DFT results

At the PBEsol on rescaled r2SCAN geometries level, a freestanding [0001]-oriented nanowire, 0.87 nm in diameter, of TaN [P-6m2, #187] (16 atoms per repeat, as Ta8N8) (remark: not checked against measurements) shows a formation energy per atom relative to the parent bulk crystal at 0 K of 0.903 eV per atom and an effective surface energy γ_eff at 0 K (excess energy per nominal area) of 2.96 J/m². According to RPBE on rescaled r2SCAN geometries, a free-standing (010) slab, 0.91 nm thick, of TiSi [Pnma, #62] (5 atomic layers) (remark: not checked against measurements) has a formation energy per atom relative to the parent bulk crystal at 0 K of 0.357 eV per atom and an effective surface energy γ_eff at 0 K (excess energy per nominal area) of 1.73 J/m². At the r2SCAN meta-GGA level, a free-standing (11-20) slab, 0.95 nm thick, of Ru [P63/mmc, #194] (7 atomic layers) (remark: not checked against measurements; magnetic here, unlike the bulk, perhaps spuriously) shows a formation energy per atom relative to the parent bulk crystal at 0 K of 0.638 eV per atom and an effective surface energy γ_eff at 0 K (excess energy per nominal area) of 3.58 J/m². At the RPBE on rescaled r2SCAN geometries level, a free-standing 1.19 nm thick (10-10) film of Os [P63/mmc] (10 atomic layers, both faces Os-terminated and cut 0.79 Å above the next layer) (remark: not checked against measurements) shows a formation energy per atom relative to the parent bulk crystal at 0 K of 0.478 eV per atom and an effective surface energy γ_eff at 0 K (excess energy per nominal area) of 3.18 J/m². At the RPBE on rescaled r2SCAN geometries level, a freestanding [111]-oriented nanowire, 0.81 nm in diameter, of RhAl [Pm-3m, #221] (20 atoms per repeat, as Al10Rh10) (remark: not checked against measurements) shows a formation energy per atom relative to the parent bulk crystal at 0 K of 0.823 eV per atom and an effective surface energy γ_eff at 0 K (excess energy per nominal area) of 1.96 J/m². According to r2SCAN meta-GGA, a freestanding [110]-oriented nanowire, 0.86 nm in diameter, of RhSi [P213, #198] (30 atoms per repeat, as Rh15Si15) (remark: not checked against measurements; magnetic here, unlike the bulk, perhaps spuriously) has a formation energy per atom relative to the parent bulk crystal at 0 K of 0.762 eV per atom and an effective surface energy γ_eff at 0 K (excess energy per nominal area) of 2.04 J/m². According to RPBE on rescaled r2SCAN geometries, a free-standing (001) slab, 0.39 nm thick, of WSi2 [I4/mmm, #139] (3 atomic layers, both faces Si-terminated and cut 1.29 Å above the next W layer) (remark: not checked against measurements) has a formation energy per atom relative to the parent bulk crystal at 0 K of 0.980 eV per atom and an effective surface energy γ_eff at 0 K (excess energy per nominal area) of 2.24 J/m². According to PBEsol on rescaled r2SCAN geometries, a freestanding [111]-oriented nanowire, 0.43 nm in diameter, of Rh [Fm-3m, #225] (7 atoms per repeat) (remark: not checked against measurements) has a formation energy per atom relative to the parent bulk crystal at 0 K of 2.429 eV per atom and an effective surface energy γ_eff at 0 K (excess energy per nominal area) of 3.09 J/m². According to r2SCAN meta-GGA, a free-standing (112) slab, 0.65 nm thick, of TaP [I41md, #109] (6 atomic layers, unlike faces with the top one Ta-terminated) (remark: not checked against measurements; magnetic here, unlike the bulk, perhaps spuriously) has a formation energy per atom relative to the parent bulk crystal at 0 K of 0.707 eV per atom and an effective surface energy γ_eff at 0 K (excess energy per nominal area) of 2.35 J/m². At the RPBE on rescaled r2SCAN geometries level, a free-standing 0.57 nm diameter [100] nanowire of Mo2N [I41/amd] (9 atoms per repeat, as Mo6N3) (remark: not checked against measurements; partly reconstructed from the ideal cut) shows a formation energy per atom relative to the parent bulk crystal at 0 K of 0.999 eV per atom and an effective surface energy γ_eff at 0 K (excess energy per nominal area) of 1.87 J/m². At the PBEsol on rescaled r2SCAN geometries level, a free-standing (100) slab, 1.26 nm thick, of NiSi2 [Fm-3m, #225] (9 atomic layers, both faces Si-terminated) (remark: not checked against measurements) shows an excess energy with respect to bulk at 0 K with diamond-cubic silicon as the reference for surplus atoms of 0.191 eV per atom and a surface energy per nominal area at 0 K (excess atoms referenced to diamond-cubic Si) of 1.47 J/m². At the PBEsol on rescaled r2SCAN geometries level, a free-standing (100) slab, 0.73 nm thick, of PtAl [P213, #198] (6 atomic layers, both faces Al/Pt-terminated and cut 0.92 Å above the next Al/Pt layer) (remark: not checked against measurements) shows a formation energy per atom relative to the parent bulk crystal at 0 K of 0.404 eV per atom and an effective surface energy γ_eff at 0 K (excess energy per nominal area) of 1.64 J/m². According to RPBE on rescaled r2SCAN geometries, a freestanding [100]-oriented nanowire, 1.84 nm in diameter, of RuAl [Pm-3m, #221] (60 atoms per repeat, as Al30Ru30) (remark: not checked against measurements) has a formation energy per atom relative to the parent bulk crystal at 0 K of 0.418 eV per atom and an effective surface energy γ_eff at 0 K (excess energy per nominal area) of 2.27 J/m². According to PBEsol on rescaled r2SCAN geometries, a free-standing (001) slab, 0.59 nm thick, of TaAs [I41md, #109] (4 atomic layers, unlike faces with the top one Ta-terminated) (remark: not checked against measurements) has a formation energy per atom relative to the parent bulk crystal at 0 K of 0.889 eV per atom and an effective surface energy γ_eff at 0 K (excess energy per nominal area) of 2.43 J/m². At the RPBE on rescaled r2SCAN geometries level, a free-standing (111) slab, 2.97 nm thick, of Nb [Im-3m, #229] (31 atomic layers) (remark: not checked against measurements) shows a formation energy per atom relative to the parent bulk crystal at 0 K of 0.170 eV per atom and an effective surface energy γ_eff at 0 K (excess energy per nominal area) of 2.18 J/m². At the RPBE on rescaled r2SCAN geometries level, a free-standing (110) slab, 1.12 nm thick, of Mo [Im-3m, #229] (5 atomic layers) (remark: not checked against measurements) shows a formation energy per atom relative to the parent bulk crystal at 0 K of 0.471 eV per atom and an effective surface energy γ_eff at 0 K (excess energy per nominal area) of 2.65 J/m². At the PBEsol on rescaled r2SCAN geometries level, a free-standing (110) slab, 2.28 nm thick, of Cu [Fm-3m, #225] (18 atomic layers) (remark: not checked against measurements) shows a formation energy per atom relative to the parent bulk crystal at 0 K of 0.117 eV per atom and an effective surface energy γ_eff at 0 K (excess energy per nominal area) of 1.87 J/m². At the r2SCAN meta-GGA level, a free-standing 1.17 nm diameter [100] nanowire of IrAl [Pm-3m] (24 atoms per repeat, as Al12Ir12) (remark: not checked against measurements) shows a formation energy per atom relative to the parent bulk crystal at 0 K of 0.725 eV per atom and an effective surface energy γ_eff at 0 K (excess energy per nominal area) of 2.53 J/m². At the RPBE on rescaled r2SCAN geometries level, a freestanding [111]-oriented nanowire, 2.1 nm in diameter, of Al [Fm-3m, #225] (151 atoms per repeat) (remark: not checked against measurements) shows a formation energy per atom relative to the parent bulk crystal at 0 K of 0.180 eV per atom and an effective surface energy γ_eff at 0 K (excess energy per nominal area) of 0.92 J/m². According to PBEsol on rescaled r2SCAN geometries, a free-standing 1.02 nm thick (100) film of Al3Sc [Pm-3m] (5 atomic layers, both faces Al-terminated) (remark: not checked against measurements) has an energy ΔE above the bulk crystal at T = 0 K with Al metal as the reservoir for atoms in excess of stoichiometry of 0.283 eV per atom and a nominal-area surface energy γ (0 K, excess atoms at the chemical potential of bulk Al metal) of 1.36 J/m². At the PBEsol on rescaled r2SCAN geometries level, a free-standing (110) slab, 3.06 nm thick, of Au [Fm-3m, #225] (21 atomic layers) (remark: not checked against measurements) shows a formation energy per atom relative to the parent bulk crystal at 0 K of 0.086 eV per atom and an effective surface energy γ_eff at 0 K (excess energy per nominal area) of 1.23 J/m². According to RPBE on rescaled r2SCAN geometries, a free-standing (100) slab, 1.02 nm thick, of RuSi [Pm-3m, #221] (7 atomic layers, both faces Si-terminated) (remark: not checked against measurements) has an excess energy with respect to bulk at 0 K with diamond-cubic silicon as the reference for surplus atoms of 0.298 eV per atom and a surface energy per nominal area at 0 K (excess atoms referenced to diamond-cubic Si) of 1.93 J/m². According to PBEsol on rescaled r2SCAN geometries, a free-standing 0.64 nm diameter [001] nanowire of Ni2Si [Pnma] (21 atoms per repeat, as Ni14Si7) (remark: not checked against measurements) has a formation energy per atom relative to the parent bulk crystal at 0 K of 1.035 eV per atom and an effective surface energy γ_eff at 0 K (excess energy per nominal area) of 2.49 J/m². At the PBEsol on rescaled r2SCAN geometries level, a free-standing 0.65 nm diameter [100] nanowire of Ir [Fm-3m] (9 atoms per repeat) (remark: not checked against measurements) shows a formation energy per atom relative to the parent bulk crystal at 0 K of 2.049 eV per atom and an effective surface energy γ_eff at 0 K (excess energy per nominal area) of 3.78 J/m². According to RPBE on rescaled PBEsol geometries, a free-standing (110) slab, 4.99 nm thick, of CoAl [Pm-3m, #221] (25 atomic layers) (remark: not checked against measurements) has a formation energy per atom relative to the parent bulk crystal at 0 K of 0.057 eV per atom and an effective surface energy γ_eff at 0 K (excess energy per nominal area) of 1.96 J/m². According to DFT (PBEsol), a free-standing (10-10) slab, 0.64 nm thick, of Co [P63/mmc, #194] (6 atomic layers, both faces Co-terminated and cut 0.71 Å above the next layer) (remark: not checked against measurements) has a formation energy per atom relative to the parent bulk crystal at 0 K of 0.545 eV per atom and an effective surface energy γ_eff at 0 K (excess energy per nominal area) of 2.69 J/m². According to PBEsol on rescaled r2SCAN geometries, a freestanding [110]-oriented nanowire, 0.44 nm in diameter, of Ta [Im-3m, #229] (4 atoms per repeat) (remark: not checked against measurements; run without spin, though it may be magnetic) has a formation energy per atom relative to the parent bulk crystal at 0 K of 3.034 eV per atom and an effective surface energy γ_eff at 0 K (excess energy per nominal area) of 3.03 J/m². According to PBEsol on rescaled r2SCAN geometries, a free-standing (001) slab, 1.77 nm thick, of NbAs [I41md, #109] (12 atomic layers, unlike faces with the top one Nb-terminated) (remark: not checked against measurements) has a formation energy per atom relative to the parent bulk crystal at 0 K of 0.270 eV per atom and an effective surface energy γ_eff at 0 K (excess energy per nominal area) of 2.19 J/m². According to r2SCAN meta-GGA, a free-standing 0.43 nm diameter [110] nanowire of W [Im-3m] (4 atoms per repeat) (remark: not checked against measurements) has a formation energy per atom relative to the parent bulk crystal at 0 K of 3.348 eV per atom and an effective surface energy γ_eff at 0 K (excess energy per nominal area) of 3.58 J/m². According to r2SCAN meta-GGA, a freestanding [001]-oriented nanowire, 0.63 nm in diameter, of TiAl [P4/mmm, #123] (indices of the four-atom cell, 8 atoms per repeat, as Al4Ti4) (remark: not checked against measurements; magnetic here, unlike the bulk, perhaps spuriously) has a formation energy per atom relative to the parent bulk crystal at 0 K of 1.302 eV per atom and an effective surface energy γ_eff at 0 K (excess energy per nominal area) of 2.06 J/m². At the PBEsol on rescaled r2SCAN geometries level, a free-standing 0.83 nm thick (100) film of IrSi [Pnma] (9 atomic layers, both faces Si-terminated and cut 1.00 Å above the next Ir layer) (remark: not checked against measurements) shows a formation energy per atom relative to the parent bulk crystal at 0 K of 0.601 eV per atom and an effective surface energy γ_eff at 0 K (excess energy per nominal area) of 2.85 J/m². According to RPBE on rescaled r2SCAN geometries, a free-standing 0.63 nm diameter [100] nanowire of ZrN [Fm-3m] (12 atoms per repeat, as Zr6N6) (remark: not checked against measurements) has a formation energy per atom relative to the parent bulk crystal at 0 K of 0.749 eV per atom and an effective surface energy γ_eff at 0 K (excess energy per nominal area) of 1.56 J/m².